- Cr2 Na1 O4 (P-3): r2SCAN mean atomic volume 9.8 Å3/atom
- PdAl2S4 (P42/mcm): r²SCAN+rVV10 mean atomic volume 21.0 Å3/atom
- Ba1 Ir1 (Pm-3m): PBE mean atomic volume 26.8 Å3/atom
- Cr1 F3 (P6/mmm): r²SCAN+U mean atomic volume 14.8 Å3/atom